MgPt2Al (space group I4/mmm) was studied in PET-OMat-S (machine-learned potential), where its Voigt–Reuss–Hill shear modulus equals 57.93 GPa, its isotropic Young's modulus in the Voigt–Reuss–Hill (VRH) scheme equals 154.7 GPa, its elastic stiffness c11 equals 203.8 GPa, its elastic stiffness c12 equals 128.1 GPa, its elastic stiffness c13 equals 135.2 GPa and its elastic stiffness c33 equals 204.5 GPa.
monoclinic C1 S2 Se1 Y4 (space group #10) was studied in LDA, where its electronic DOS in a window of about ±0.2 eV centered on the Fermi energy equals 0.298 states/eV per atom.